First-principles data

When atomic B on the Si-terminated hexagonal MoSi2(10-11) surface (lowest-energy site at a coverage of 1.4 B/nm²) is calculated with rev-vdW-DF2, the height h of B above the top atoms of the bare surface is 0.02 Å, the d_min(B–Si) is 1.93 Å, the d_min(B–Mo) is 2.31 Å and the net charge on boron (Bader partitioning) is -1.68 e.